Calculated properties

Q: What does DFT-PBE give for Al2Sc3YN6 in C2 (+1% biaxial strain parallel to (001))?
A: The mean electron effective mass is 0.33 m_e.

Task: estimate the DFT-HSE06 result for a sheet of FeRuBr6 (in-plane ε_xx = ε_yy = -0.8%) (remark: doubtful).
Answer: largest spin moment on one atom 3.992 μB

Task: estimate the DFT-PBEsol result for Fe2MoHfSb2 in R3m (+1.5% (0001) biaxial strain, out-of-plane dimension fixed).
Answer: mean distance to the nearest neighbour 2.489 Å, shortest distance from Hf to its first shell of neighbours 2.635 Å and longest distance from Hf to its first shell of neighbours 3.004 Å

Q: What does DFT (LDA) give for VInSe4 in Pmn21 (-1.6% biaxial strain parallel to (001)) (remark: doubtful: the average over energy may be far from the value at the Fermi level itself, and can even change the other way)?
A: The density of states within about 0.4 eV of the Fermi level is 0.549 states/eV per atom.

Task: estimate the PET-OMat-S+D3(BJ) (machine-learned potential) result for TiGeC2 in P63mc (+0.8% biaxial strain parallel to (0001)).
Answer: lowest optical phonon at the zone centre (negative if imaginary) 78.49 cm⁻¹

Task: estimate the DFT-PBEsol result for In2SbAs in Cm (R3m order).
Answer: lattice constant a 7.723 Å, lattice constant b 13.38 Å, lattice constant c 7.737 Å, density 5.635 g/cm³ and mean distance to the nearest neighbour 2.685 Å

Q: What does BLYP give for NbSiO4 in P2?
A: The volume is 18.6 Å³/atom.

Task: estimate the DFT-PBEsol result for Hf2ZrTiO8 in Pmm2.
Answer: theoretical band gap 2.25 eV

Q: What does PET-MAD-S 1.6+D3(BJ) (machine-learned potential) give for WSe3 (tungsten triselenide) in P4/ncc (-1% biaxial strain parallel to (001)) (remark: doubtful: it relaxed to a cell whose proportions differ from the given one's by over 8%)?
A: The energy relative to the unstrained cell is 2.492 meV/atom and the mean in-plane stress, positive in tension is -1.460 GPa.

Q: What does DFT-PBEsol give for a sheet of ZnI2 (zinc diiodide)?
A: The electron affinity is 3.20 eV.

Task: estimate the PW91 result for PbGe in P63mc.
Answer: formation energy 0.28 eV/atom

Task: estimate the WC result for Li4Sr in P63/mmc (-2.4% uniaxial strain along [0001]).
Answer: density of states within about 0.4 eV of the Fermi level 0.611 states/eV per atom

Task: estimate the MACE-MPA-0+D3(BJ) (machine-learned potential) result for CrIn2O6 in P-31m.
Answer: lowest optical phonon at the zone centre (negative if imaginary) 50.34 cm⁻¹

Q: What does DFT-r2SCAN give for ZrHfBaCaO6 in Pm (+1% [100] uniaxial strain)?
A: The mean electron effective mass is 0.68 m_e.

Q: What does PBE+rVV10L give for Pt2ZnCdF12 in P-1 (-4.5% biaxial strain parallel to (001))?
A: The hole mass (harmonic mean over directions) is 3.219 m_e.

Q: What does GLLB-SC give for ZrSc2CaO6 in P21/c?
A: The theoretical smallest direct gap is 6.062 eV.